Calculated properties

Calculations on the reaction NiCl* → Ni* + Cl* on Al/Ni-terminated NiAl(110) precovered with 6.4 CH per nm² (slab area 0.94 × 10⁻¹⁴ cm² per cell) with RPBE//rev-vdW-DF2 (remark: the layer has a lower arrangement that the search missed; counts from the reactant's rearranged layer) yield a ΔETS relative to the clean surface (gas-phase reference for both) of -0.21 eV.

Calculations on the reaction SiCl3I* → SiCl3* + I* on Si-terminated C54-TiSi2(111) precovered with 8.8 Si per nm² (1.36 nm² cell) with r²SCAN+rVV10//rev-vdW-DF2 (remark: the same calculation in rev-vdW-DF2 missed its lab check on clean surfaces' barriers; it binds differently on the clean surface) yield a ΔETS relative to the clean surface (gas-phase reference for both) of 0.16 eV.

With optB88-vdW//rev-vdW-DF2, we obtain for the elementary step NH3* → NH2* + H* over Ru(0001) in the presence of 1.3 adsorbed PhEt molecules per nm² (1.59 nm² cell, PhEt: ethylbenzene) (remark: the same calculation in rev-vdW-DF2 missed its lab check on clean surfaces' barriers; the clean surface's cell may differ in width) a ΔETS relative to the clean surface (gas-phase reference for both) of 0.29 eV.

With RPBE//rev-vdW-DF2, we obtain for hydrogen transfer to the surface (C2H5* → C2H4* + H*) on θ-CuAl2(001) with Al termination and an initial O adatom density of 10.9 nm⁻² (slab area 1.46 × 10⁻¹⁴ cm² per cell) (remark: the layer has a lower arrangement that the search missed; the surface itself rearranges; may include a further rebuilding of the surface) a ΔETS relative to the clean surface (gas-phase reference for both) of 0.04 eV.

Calculations on the reaction SiCl* → Cl* + Si* on Si-terminated tetragonal MoSi2(112) precovered with 4.8 Si per nm² (1.24 nm² cell) with rev-vdW-DF2 (remark: this method missed its lab check on clean surfaces' barriers; the barrier may be far too high, as the path may not begin at the reactant's lowest pose; the surface itself rearranges; a lower path, on which other bonds change too, may exist; the clean surface's value is doubtful) yield a ΔETS relative to the clean surface (gas-phase reference for both) of 0.25 eV.

With rev-vdW-DF2, we obtain for the surface step HI* + Cl* → HCl* + I* on an Mo(110) slab carrying 8.9 preadsorbed Cl atoms per nm² (slab area 1.12 × 10⁻¹⁴ cm² per cell) (remark: this method missed its lab check on clean surfaces' barriers; it binds differently on the clean surface) a ΔETS relative to the clean surface (gas-phase reference for both) of 2.82 eV.

Calculations on the reaction Co(CO)(NO)* → Co(NO)* + CO* on Co/Si-terminated CoSi(100) precovered with 15.4 Si per nm² (1.17 nm² cell) with rev-vdW-DF2 (remark: this method missed its lab check on clean surfaces' barriers; the clean surface was searched harder than the layer) yield a ΔETS relative to the clean surface (gas-phase reference for both) of 1.00 eV.

With r²SCAN+rVV10//rev-vdW-DF2, we obtain for the reaction RhCp(CO)2* + O* → Rh(CO)2* + cyclo[CH(O)CHCHCHCH]* on Rh(111) precovered with 10.2 O per nm² (slab area 1.57 × 10⁻¹⁴ cm² per cell) (remark: the same calculation in rev-vdW-DF2 missed its lab check on clean surfaces' barriers; the barrier may be far too high, as the path may not begin at the reactant's lowest pose; the layer rearranges into a higher form than its reference, and a lower one may exist; the barrier may be too low, as DFT didn't follow the whole path; only an estimate, as no saddle converged; the slab's lower magnetic state isn't used; the clean surface's cell may differ in width; the clean surface's value is doubtful) a ΔETS relative to the clean surface (gas-phase reference for both) of 3.02 eV.

With optB88-vdW//rev-vdW-DF2, we obtain for the reaction SiH3N(CH3)2* → SiH2N(CH3)2* + H* on Ni/Si-terminated NiSi(111) precovered with 2.6 Si per nm² (1.16 nm² cell) (remark: the same calculation in rev-vdW-DF2 missed its lab check on clean surfaces' barriers; the saddle is mainly another motion than the bond's breaking; the clean surface's value is doubtful; it binds differently on the clean surface) a ΔETS relative to the clean surface (gas-phase reference for both) of 0.66 eV.

Calculations on the reaction Ir(MeCp)(chd)* → Ir(cyclo[CH2CHCHCHCHCH])(MeCp)* + H* on Ir(111) precovered with 3.7 NH per nm² (1.61 nm² cell, chd: 1,3-cyclohexadiene) with rev-vdW-DF2 (remark: this method missed its lab check on clean surfaces' barriers; the barrier may be too high, as the path starts above the reactants' lowest state; the layer rearranges into a higher form than its reference, and a lower one may exist; the search may have missed a lower arrangement of the layer; it binds differently on the clean surface) yield a ΔETS relative to the clean surface (gas-phase reference for both) of 1.06 eV.

With RPBE//rev-vdW-DF2, we obtain for the reaction Sc(cyclo[C(CH2)CHCHCHCH])* → Sc* + cyclo[C(CH2)CHCHCHCH]* on Al/Sc-terminated Al3Sc(111) precovered with 12.1 N per nm² (slab area 1.16 × 10⁻¹⁴ cm² per cell) (remark: the layer has a lower arrangement that the search missed; the surface itself rearranges; counts from the reactant's rearranged layer; the top may be too high, as its layer is in a higher form than the reactant's; may include a further rebuilding of the surface) a ΔETS relative to the clean surface (gas-phase reference for both) of -1.22 eV.

With r²SCAN+rVV10//rev-vdW-DF2, we obtain for the reaction Ta((CH3)3CN)(N(CH3)2)3* → Ta((CH3)3CN)(CH3NCH2)(N(CH3)2)2* + H* on Al-terminated Al3Ta(110) precovered with 15.1 H per nm² (slab area 1.86 × 10⁻¹⁴ cm² per cell) (remark: the same calculation in rev-vdW-DF2 missed its lab check on clean surfaces' barriers; it binds differently on the clean surface) a ΔETS relative to the clean surface (gas-phase reference for both) of 1.99 eV.

With r²SCAN+rVV10//rev-vdW-DF2, we obtain for the reaction OH* → H* + O* on Al-terminated RuAl(100) precovered with 20.5 O per nm² (slab area 1.07 × 10⁻¹⁴ cm² per cell) (remark: the same calculation in rev-vdW-DF2 missed its lab check on clean surfaces' barriers; the layer has a lower arrangement that the search missed; the barrier may be too high, as the path starts above the reactants' lowest state; the saddle has no imaginary mode on a rigid slab; the surface itself rearranges; may include a further rebuilding of the surface) a ΔETS relative to the clean surface (gas-phase reference for both) of 0.15 eV.

With optB88-vdW//rev-vdW-DF2, we obtain for the fragmentation of surface-bound Co(CO)3(NO) into surface-bound Co(CO)2(NO) and CO on silicon-terminated CoSi2(111) with 16.1 predeposited silicon atoms per square nanometer (slab area 1.12 × 10⁻¹⁴ cm² per cell) (remark: the same calculation in rev-vdW-DF2 missed its lab check on clean surfaces' barriers; it binds differently on the clean surface; the clean surface's value is doubtful) a ΔETS relative to the clean surface (gas-phase reference for both) of 0.06 eV.